Calculations on tetragonal Mg2ZrCu4Ge (space group P4/mmm) with r²SCAN yield a ρ of 6.338 g cm⁻³, an average nearest-neighbor distance ⟨dNN⟩ of 2.697 angstrom, a lattice constant a of 4.203 angstrom, a c lattice constant of 6.920 angstrom and a ⟨d⟩ from the Cu site to its 14 NNs of 2.899 angstrom.

Calculations on trigonal CoNi3Fe2 (space group P3m1) with GGA-PBEsol yield a ρ of 9.001 g cm⁻³, an average nearest-neighbor distance ⟨dNN⟩ of 2.453 angstrom, a lattice constant a of 2.460 angstrom, a c lattice constant of 12.20 angstrom and a ⟨d⟩ from the Fe site to its 12 NNs of 2.489 angstrom.

Calculations on Sc4PtAg3 (space group P4/mmm) with r²SCAN yield a ρ of 7.506 g cm⁻³, an average nearest-neighbor distance ⟨dNN⟩ of 2.908 angstrom, a lattice constant a of 3.366 angstrom, a c lattice constant of 13.64 angstrom and a ⟨d⟩ from the Pt site to its 8 NNs of 2.853 angstrom.

With GGA-PBEsol, we obtain for tetragonal Pd9Ni2Se (space group P4/mmm) a ρ of 11.26 g cm⁻³, an average nearest-neighbor distance ⟨dNN⟩ of 2.681 angstrom, a lattice constant a of 3.827 angstrom, a c lattice constant of 11.63 angstrom and a ⟨d⟩ from the Se site to its 12 NNs of 2.776 angstrom.

Calculations on monoclinic Pb2BeSnTe4 (space group P2/m) with r²SCAN yield a ρ of 7.199 g cm⁻³, an average nearest-neighbor distance ⟨dNN⟩ of 2.941 angstrom, a lattice constant a of 7.513 angstrom, a b-axis length of 4.430 angstrom, a c lattice constant of 7.691 angstrom and a β (conventional cell) of 108.5 deg.

With GGA-PBEsol, we obtain for orthorhombic Pt4NiAl2Si3 (space group Amm2) a ρ of 11.84 g cm⁻³, an average nearest-neighbor distance ⟨dNN⟩ of 2.529 angstrom, a lattice constant a of 2.951 angstrom, a b-axis length of 4.197 angstrom, a c lattice constant of 22.13 angstrom and a ⟨d⟩ from the Si site to its 12 NNs of 2.706 angstrom.

With r2SCAN+D3(BJ), we obtain for AuCuBi2O2S2 (space group P-4m2) a ρ of 9.628 g cm⁻³, an average nearest-neighbor distance ⟨dNN⟩ of 2.440 angstrom, a lattice constant a of 3.860 angstrom, a c lattice constant of 8.967 angstrom and a ⟨d⟩ from the Au site to its 8 NNs of 2.648 angstrom.

With r²SCAN, we obtain for rhombohedral CuHfO3 (space group R-3) a ρ of 8.523 g cm⁻³, an average nearest-neighbor distance ⟨dNN⟩ of 2.031 angstrom, a lattice constant a of 5.310 angstrom, a c lattice constant of 13.89 angstrom and a ⟨d⟩ from the Cu site to its 6 NNs of 2.128 angstrom.

With r²SCAN, we obtain for orthorhombic SbNiO3 (space group Pnma) (remark: not the ground state; doubtful: the cells may be in different spin or electronic states, so their differences needn't come from the stated change) a ρ of 6.906 g cm⁻³, an average nearest-neighbor distance ⟨dNN⟩ of 2.022 angstrom, a lattice constant a of 5.570 angstrom, a b-axis length of 7.578 angstrom, a c lattice constant of 5.206 angstrom and a ⟨d⟩ from the Sb site to its 8 NNs of 2.378 angstrom.

With HSE, we obtain for tetragonal ZnPb4S3Se2 (space group I4/mmm) a ρ of 7.050 g cm⁻³, an average nearest-neighbor distance ⟨dNN⟩ of 2.624 angstrom, a lattice constant a of 4.270 angstrom, a c lattice constant of 29.67 angstrom and a ⟨d⟩ from the Zn site to its 2 NNs of 2.316 angstrom.

Calculations on Tm2PdPtP2 (space group P-4m2) with GGA-PBEsol yield a ρ of 9.902 g cm⁻³, an average nearest-neighbor distance ⟨dNN⟩ of 2.654 angstrom, a lattice constant a of 4.366 angstrom, a c lattice constant of 6.169 angstrom and a ⟨d⟩ from the P site to its 4 NNs of 2.673 angstrom.

With GGA-PBEsol, we obtain for cubic Ba2MgSO6 (space group Fm-3m) a ρ of 6.046 g cm⁻³, an average nearest-neighbor distance ⟨dNN⟩ of 1.969 angstrom, a lattice constant a of 7.770 angstrom and a ⟨d⟩ from the Ba site to its 12 NNs of 2.757 angstrom.

With r²SCAN, we obtain for orthorhombic Cu2TiSeTe2 (space group Cmc2_1) a ρ of 6.465 g cm⁻³, an average nearest-neighbor distance ⟨dNN⟩ of 2.465 angstrom, a lattice constant a of 12.68 angstrom, a b-axis length of 6.490 angstrom, a c lattice constant of 6.355 angstrom and a ⟨d⟩ from the Ti site to its 4 NNs of 2.623 angstrom.

With GGA-PBEsol, we obtain for trigonal InMnGaCl6 (space group P312) (magnetic moments reversed on every other (10-11) plane) a ρ of 3.153 g cm⁻³ and an average nearest-neighbor distance ⟨dNN⟩ of 2.476 angstrom.

With r²SCAN, we obtain for rhombohedral Ta5C3As2 (space group R-3m) a ρ of 13.43 g cm⁻³, an average nearest-neighbor distance ⟨dNN⟩ of 2.304 angstrom, a lattice constant a of 3.264 angstrom, a c lattice constant of 43.83 angstrom and a ⟨d⟩ from the As site to its 6 NNs of 2.653 angstrom.

With r²SCAN, we obtain for tetragonal TiFe2Al (space group P4/mmm) a ρ of 6.367 g cm⁻³, an average nearest-neighbor distance ⟨dNN⟩ of 2.507 angstrom, a lattice constant a of 2.914 angstrom, a c lattice constant of 5.730 angstrom and a ⟨d⟩ from the Ti site to its 8 NNs of 2.515 angstrom.